Simulation summary

## O$_{2}$PbSn (#99), isolated sheet, 1 layer
LDA (VWN) results
calculated smallest valence-to-conduction band gap at the same k-point: 2.578 eV

## AlAs, (110) film, about 12 Å thick, with P for the outermost As
PBE0@PBE results
calculated smallest valence-to-conduction band gap at the same k-point: 2.890 eV

## CoGeIrSi(001) slab (#4), 4.7 Å film
PBEsol results
mean nearest-neighbour (NN) spacing: 2.369 angstrom
slab thickness d between the centres of the outermost atoms: 3.101 angstrom
smallest interatomic separation: 2.352 angstrom

## ordered NbAs$_{0.5}$P$_{0.5}$ (#44)
revPBE results
remark: doubtful
density of states N(E) averaged over approximately E$_{F}$ ± 0.2 eV: 0.185 states/eV per atom

## CdPb$_{3}$Se$_{4}$ (#221)
SCAN results
remark: doubtful
density of states N(E) averaged over approximately E$_{F}$ ± 0.4 eV: 0.095 states/eV per atom

## FeMn$_{3}$Te$_{4}$(10$\bar{1}$0) slab (#164), 10.6 Å film
PBEsol results
electron work function: 4.6 eV

## NbO (#221)
r²SCAN+rVV10 results
density of states N(E) averaged over approximately E$_{F}$ ± 0.4 eV: 0.359 states/eV per atom

## KN$_{3}$ (#12)
PBEsol results
direction-averaged optical dielectric constant: 2.231
polarization-averaged long-wavelength refractive index: 1.494
measured: KN3 (I4/mcm): electronic permittivity 2.3